crystal  symmetry  theory  energy of formation [eV per atom]
Ti2NiIrCu2Al2  P-4m2, tetragonal  r²SCAN  -0.60
Sr2CoSbO6  P21/c, monoclinic  r2SCAN+U  -2.29
Ca8Ir2Pd  Cm, monoclinic  r²SCAN  -0.32
La2ScNi9  R-3m, rhombohedral  r²SCAN  -0.26
Rb2CuCl3F  Amm2, orthorhombic  r2SCAN+rVV10  -1.87
AgSiTeO6  C2/c, monoclinic  r²SCAN  -1.42
ScCoAs  P-62m, hexagonal  r²SCAN  -0.94
ZrTi2Ni3PdAs4  Pm, monoclinic  r²SCAN  -0.78
TbPdGe  Imm2, orthorhombic  r²SCAN  -1.06
HfPdZnIn  F-43m, cubic  r²SCAN  -0.43
NiPdO3  Imm2, orthorhombic  r2SCAN+U  -0.74
Mn23FeO32  P-1  r2SCAN+U  -2.04